First-principles data

Al (aluminum), vacancy-mediated Ru diffusion on the Al sublattice, path: the lowest for long-range travel; RPBE (remark: a rival form or path lies close; the same calculation in PBEsol missed its lab check); lowest eigenvalue of the saddle-point elastic dipole tensor relative to the orientation-averaged ground state (positive for lattice expansion): 4.1 eV; intermediate principal value of the saddle-point elastic dipole tensor relative to the orientation-averaged ground state (positive = expansive): 5.1 eV; largest eigenvalue of ΔP_ij = P_ij(saddle) − ⟨P_ij(ground state)⟩ averaged over orientations (positive for lattice expansion): 6.5 eV
sinoite (disilicon dinitride oxide), Cl hopping between interstitial positions, path: the lowest for long-range travel along one line, charge -1; DD-r²SCAN (remark: not checked against measurements); lowest eigenvalue of the saddle-point elastic dipole tensor relative to the orientation-averaged ground state (positive for lattice expansion): -5.4 eV; intermediate principal value of the saddle-point elastic dipole tensor relative to the orientation-averaged ground state (positive = expansive): 3.5 eV; largest eigenvalue of ΔP_ij = P_ij(saddle) − ⟨P_ij(ground state)⟩ averaged over orientations (positive for lattice expansion): 6.4 eV
AlN (aluminum nitride), Si hopping between interstitial positions, path: the lowest for long-range travel within one plane, charge +4; DFT-HSE06 (remark: depends on the cell's size; a rival form or path lies close; not checked against measurements); lowest eigenvalue of the saddle-point elastic dipole tensor relative to the orientation-averaged ground state (positive for lattice expansion): 7.0 eV; intermediate principal value of the saddle-point elastic dipole tensor relative to the orientation-averaged ground state (positive = expansive): 7.8 eV; largest eigenvalue of ΔP_ij = P_ij(saddle) − ⟨P_ij(ground state)⟩ averaged over orientations (positive for lattice expansion): 16.5 eV
Nb [Im-3m], Cu migration by the vacancy mechanism, path: the lowest for long-range travel, on Nb's site, paired with a vacancy of Nb; RPBE (remark: an unconfirmed saddle; the same calculation in PBEsol missed its lab check); lowest eigenvalue of the saddle-point elastic dipole tensor relative to the orientation-averaged ground state (positive for lattice expansion): -1.1 eV; intermediate principal value of the saddle-point elastic dipole tensor relative to the orientation-averaged ground state (positive = expansive): 4.0 eV; largest eigenvalue of ΔP_ij = P_ij(saddle) − ⟨P_ij(ground state)⟩ averaged over orientations (positive for lattice expansion): 4.0 eV
Cu (copper), vacancy-mediated Mo diffusion on the Cu sublattice, path: the lowest for long-range travel; DFT-PBEsol (remark: a rival form or path lies close; this method missed its lab check); lowest eigenvalue of the saddle-point elastic dipole tensor relative to the orientation-averaged ground state (positive for lattice expansion): -6.7 eV; intermediate principal value of the saddle-point elastic dipole tensor relative to the orientation-averaged ground state (positive = expansive): -0.5 eV; largest eigenvalue of ΔP_ij = P_ij(saddle) − ⟨P_ij(ground state)⟩ averaged over orientations (positive for lattice expansion): 4.6 eV
Si (silicon), O hopping between interstitial positions, path: the lowest for long-range travel, charge 0; DFT-r2SCAN (remark: a doubtful electronic state; a loosely converged saddle; this method missed its lab check); lowest eigenvalue of the saddle-point elastic dipole tensor relative to the orientation-averaged ground state (positive for lattice expansion): -7.6 eV; intermediate principal value of the saddle-point elastic dipole tensor relative to the orientation-averaged ground state (positive = expansive): -3.8 eV; largest eigenvalue of ΔP_ij = P_ij(saddle) − ⟨P_ij(ground state)⟩ averaged over orientations (positive for lattice expansion): -1.1 eV
wurtzite GaN [P63mc], Ni migration by the interstitial mechanism, path: the lowest for long-range travel within one plane, charge 0; DFT-r2SCAN (remark: not checked against measurements); lowest eigenvalue of the saddle-point elastic dipole tensor relative to the orientation-averaged ground state (positive for lattice expansion): -3.4 eV; intermediate principal value of the saddle-point elastic dipole tensor relative to the orientation-averaged ground state (positive = expansive): 0.0 eV; largest eigenvalue of ΔP_ij = P_ij(saddle) − ⟨P_ij(ground state)⟩ averaged over orientations (positive for lattice expansion): 5.0 eV
HfSiO4 (hafnium orthosilicate) [I41/amd, No. 141], H hopping between interstitial positions, path: the lowest for long-range travel, charge -1; DFT-PBEsol (remark: not checked against measurements); lowest eigenvalue of the saddle-point elastic dipole tensor relative to the orientation-averaged ground state (positive for lattice expansion): -6.5 eV; intermediate principal value of the saddle-point elastic dipole tensor relative to the orientation-averaged ground state (positive = expansive): -2.0 eV; largest eigenvalue of ΔP_ij = P_ij(saddle) − ⟨P_ij(ground state)⟩ averaged over orientations (positive for lattice expansion): 3.2 eV